First-principles data

Crystal; Symmetry; Case; Functional; Remark; Result
(101) Gd₂O₂Te surface; I4/mmm; 3.7 Å thick film; DFT (r2SCAN); -; IP 3.66 eV
(100) InCu₄Au₄ surface; I4/m; 8.0 Å thick film; HISS; doubtful: it includes the strain energy of another functional's geometry; E_surf 0.95 J m-2
Hf5ZrVSb2; Amm2; -; MACE-MPA-0 (machine-learned potential); -; bulk modulus B_0 104 GPa
CuAgYLa; -; (110) thin film, approximately 8 Å thick; DFT (LDA); -; calculated energy band gap 0.00 eV